compound  case  method  remark  result
SiH2I2 on Ni/Si-terminated NiSi(111) in the presence of preadsorbed CH2CHCH2 (1.7 × 10¹⁴ cm⁻²)  A = 1.16 nm²  rev-vdW-DF2  an adsorbed state may be short-lived; it may split as it lands  longest I-Si bond length within the adsorbate 2.48 Å; Si-H bond length within the adsorbate 1.49 Å
SiH2I2 adsorbed on the Si-terminated HfSi(210) surface (b < c < a)  -  rev-vdW-DF2  an adsorbate has partly split; some starts fell apart, so it may be short-lived  longest I-Si bond length within the adsorbate 3.13 Å